Simulation summary

gas-phase dissociation MoCp2F2⁻ (rearranged) → MoCpF2⁻ + Cp / ωB97M-V//ωB97X-D3(BJ) (remark: not checked against measurements) / E_diss at 0 K 2.31 eV
gas-phase dissociation Zr(OtBu)2⁺ → Zr(OtBu)⁺ + OtBu / ωB97M-V//ωB97X-D3(BJ) (remark: not checked against measurements) / E_diss at 0 K 5.33 eV
dissociation of gaseous Rh(NH2)2⁻ into Rh(NH2) and NH2⁻ / ωB97M-V//ωB97X-D3(BJ) (remark: not checked against measurements; a ground state's spin is unsure) / E_diss at 0 K 3.34 eV
gas-phase dissociation Mo(CO)4(NMe3)⁺ (rearranged) → Mo(CO)3(NMe3) + CO⁺ / ωB97M-V//ωB97X-D3(BJ) (remark: not checked against measurements; far from the other functionals) / E_diss at 0 K 8.82 eV
gas-phase elimination of atomic oxygen from TaO(NH2)⁺ yielding Ta(NH2)⁺ / ωB97M-V//ωB97X-D3(BJ) (remark: not checked against measurements; a ground state's spin is unsure) / E_diss at 0 K 7.58 eV
the gas-phase dissociation Nb(NMe2)4⁻ → Nb(NMe2)3 + NMe2⁻ / ωB97M-V//ωB97X-D3(BJ) (remark: not checked against measurements; a ground state's spin is unsure; the ion is at best metastable) / E_diss at 0 K 2.86 eV
gas-phase dissociation GeMe3(NSi2H6)⁺ → GeMe2(NSi2H6)⁺ + CH3 / ωB97M-V//ωB97X-D3(BJ) (remark: not checked against measurements) / E_diss at 0 K 1.05 eV
dissociation of Mo(CO)(NH3)⁺ into Mo(CO) and NH3⁺ in the gas phase / ωB97M-V//ωB97X-D3(BJ) (remark: not checked against measurements) / E_diss at 0 K 5.99 eV
gas-phase dissociation MoCl3(OMe)⁻ → MoCl3 + OCH3⁻ / ωB97M-V//ωB97X-D3(BJ) (remark: not checked against measurements) / E_diss at 0 K 4.20 eV
the gas-phase dissociation Ta(NtBu)F2⁺ → TaF2⁺ + NtBu / ωB97M-V//ωB97X-D3(BJ) (remark: not checked against measurements) / E_diss at 0 K 6.04 eV
the gas-phase dissociation CF3COOH⁺ → CF3CO + OH⁺, parent molecule: trifluoroacetic acid / ωB97M-V//ωB97X-D3(BJ) (remark: not checked against measurements) / E_diss at 0 K 6.25 eV
gas-phase dissociation AsEt2⁺ → AsEt + C2H5⁺ / ωB97M-V//ωB97X-D3(BJ) (remark: not checked against measurements) / E_diss at 0 K 3.08 eV
the gas-phase dissociation SiEt2Cl⁻ → SiEtCl⁻ + C2H5 / ωB97M-V//ωB97X-D3(BJ) (remark: not checked against measurements) / E_diss at 0 K 3.01 eV
gas-phase dissociation NiCl2(OMe2)⁻ (in loosely held pieces) → NiCl(OMe2)⁻ (as loosely held pieces) + Cl / ωB97M-V//ωB97X-D3(BJ) (remark: not checked against measurements; a ground state's spin is unsure) / E_diss at 0 K 5.35 eV
O atom loss from the rearranged gas-phase TeO2F⁺ ion to give TeOF⁺ / ωB97M-V//ωB97X-D3(BJ) (remark: not checked against measurements) / E_diss at 0 K 2.02 eV
CrO2Br⁻ + Br dissociation channel of isolated CrO2Br2⁻ / ωB97M-V//ωB97X-D3(BJ) (remark: not checked against measurements; unsure, as CCSD(T) disagrees; the double hybrid and the other functionals disagree) / E_diss at 0 K 2.64 eV